Simulation summary

When AuBr (gold bromide) [C2/m, No. 12] (cell parameters taken from AuI) is calculated with rVV10, the lowest optical phonon at the zone centre (negative if imaginary) is 45.93 cm⁻¹.